Calculated properties

1. unsupported 16-cation-layer (011) slab cleaved from ferroelectric o-Hf₀.₅Zr₀.₅O₂ (Pca21), polar axis c, Hf and Zr in alternate planes, bare: PBEsol on r²SCAN+rVV10 geometries (remark: not checked against measurements; unsure, as the film's gap is nearly or fully closed in r2SCAN+rVV10; it may have no barrier to the lower form; only metastable) vacuum level of the positively polarized surface relative to the negatively polarized surface -3.96 eV
2. interstitial Cl in amorphous In-Ga oxide (In:Ga = 1:2), mean over sites, Fermi level at the conduction band minimum, against ½Cl2: HSE06 (relaxed in HSE06) (remark: a learned potential made the glass; not checked against measurements) E_form, charge state -1 -0.60 eV
3. low-density amorphous structure of InGaZnO₄ at 5.53 grams per cubic centimetre, O vacancy with one H 2.6 Å away (charge 0; as H on metal; the missing O was bonded to 4 In; the metals nearest to the vacant site are In at 2.1 Å, In at 2.2 Å, In at 2.6 Å, In at 2.7 Å and Ga at 3.6 Å): LAK on r²SCAN geometries (remark: not checked against measurements; a learned potential made the glass; this form is never the stable one in HSE06) rms width of the whole ESR spectrum from In, Ga and H hyperfine coupling 281.5 mT, root-mean-square width of the entire electron spin resonance spectrum arising from indium, gallium and hydrogen hyperfine interactions (neglecting the nucleus that broadens it most) 66.0 mT, participation ratio P of the spin distribution (~170-atom cell, whole cell = 1) 0.043
4. gas-phase H₂S activation by Ru(dmbd)(CO)₂ to form the oxidative addition product RuH(dmbd)(SH)(CO)₂, dmbd: 2,3-dimethylbutadiene: ωB97X-D3(BJ) (remark: a species has a lower, rearranged form; the path may end in a higher isomer of the product) distance in the product between the formerly bonded S and H atoms 4.00 Å, product Mayer bond order for the broken sulfur–hydrogen bond 0.03, interatomic distance R(Ru-S) of the newly created bond in the product 2.46 Å, Ru–S Mayer bond order in the product (new bond) 0.88, interatomic distance R(Ru-H) of the newly created bond in the product 1.60 Å, Ru–H Mayer bond order in the product (new bond) 0.77
5. wurtzite GaN (space group P63mc), Fe on Ga's site next to interstitial Li, charge +1, spin 5/2, about Cs symmetry, nucleus: Li with 3 N at 1.93 to 1.94 Å and 6 Ga at 2.31 to 2.40 Å, part of the defect, 3.92 Å from the atom with the most spin: r²SCAN on HSE06 geometries contact hyperfine coupling to the lithium-7 nucleus 1.84 MHz, anisotropic ⁷Li hyperfine constant b (A∥ = a + 2b) 0.64 MHz, ⁷Li quadrupolar coupling constant C_Q -0.19 MHz, N↑ − N↓ in the atom's Voronoi cell 0.013 electrons
6. Ru(0001)-(2×2) with 0.25 ML of O in hcp sites, Cl atom (bonded to W; one of 2 alike) of intact adsorbed WCl5, coverage 0.99 per nm²: r²SCAN on r²SCAN+rVV10 geometries Bader charge on Cl in the ground state -0.48 e, Bader charge of Cl with the core hole (hole charge included) 0.06 e, gain in QTAIM electron population of the adsorbate due to the core hole (exaggerates the charge transfer) 0.79, peak-to-peak variation of the initial-state chlorine 2p3/2 shift among like atoms 0.22 eV
7. the second transition state in the aqueous cleavage of the Si-Si bond of SiHF2-SiH3 (a cluster model of silicon) by acid hydrolysis with H3O⁺, 3 further explicit waters, etchant at 1 mol/L, associative path; at this point: Si-Si breaks and H transfer: B3LYP-D4/C-PCM Si–Si_LG distance (LG: leaving group) 2.918 Å, imaginary frequency (absolute value) 177 cm^-1
8. free-standing (-111) slab of monoclinic (P21/c) Hf₀.₅Zr₀.₅O₂ with 6 cation layers, Hf and Zr in alternate planes, bare, doped with 2 Nd for Hf and 1 O vacancy per 44 Å² cell, dopants in the second cation layer: r²SCAN on r²SCAN+rVV10 geometries (remark: the same calculation in r2SCAN+rVV10 missed its lab check; includes a move of the O vacancy to the surface) Nd dopant segregation energy from the center of the film (negative favors segregation) -0.412 eV per Nd
9. gaseous SF, name: sulfur monofluoride: G0W0@ωB97X-D3(BJ)//ωB97X-D3(BJ) (remark: not checked against measurements) vertical ionization energy from occupied level 1 (counted from the HOMO, degenerate levels as one) 10.2 eV, vertical ionization energy from occupied level 2 (counted from the HOMO, degenerate levels as one) 10.7 eV, vertical ionization energy from occupied level 3 (counted from the HOMO, degenerate levels as one) 11.8 eV, vertical ionization energy from occupied level 4 (counted from the HOMO, degenerate levels as one) 16.6 eV, vertical ionization energy from occupied level 5 (counted from the HOMO, degenerate levels as one) 17.0 eV, vertical ionization energy from occupied level 6 (counted from the HOMO, degenerate levels as one) 17.2 eV
10. bare 4H-SiC(11-20), surface Si atom (bonded to 3 C, and to S of the adsorbate; 0.1 Å above the adsorbate-free surface's top heavy atom) beside reacted EtSH (split into C2H5S (on Si) and H (on C)), coverage 0.93 per nm²: r²SCAN ΔSCF on r²SCAN+rVV10 geometries (remark: its lab check passed, but had no case like this; other products may be lower) Si 2p3/2 binding energy (referenced to the vacuum level of the adsorbate-free surface, calibrated to one measured line) 105.45 eV, XPS chemical shift of Si 2p3/2 from the substrate component -0.09 eV, initial-state contribution to the substrate-referenced silicon 2p3/2 binding-energy shift -0.23 eV, core-hole screening contribution to the Si 2p3/2 BE shift relative to the substrate signal 0.14 eV
11. interface model 3 of SiO₂ on Si(001), Si dangling bond (backed by three Si, a centre of the Pb family) near the interface, 0.9 Å into the Si from interface 1, total charge 0, reaction: Si-H + HF → Si-F + H2: RPBE (remark: one path at one site in one model; the products have a lower arrangement; not checked against measurements) activation energy for the reverse reaction, E_a,r 1.75 eV, reaction energy -0.34 eV
12. regular Si-N bond near the Si₃N₄/Si(001) interface, 0.5 Å into the Si from interface 1, total charge 0, reaction: among the atoms of Si-N + HF, a step that breaks F-H and forms Si-F and N-H: HISS (remark: one path at one site in one model; a more direct path may be much lower; not checked against measurements) energy of the transition state with respect to the neutral site plus free HF 0.75 eV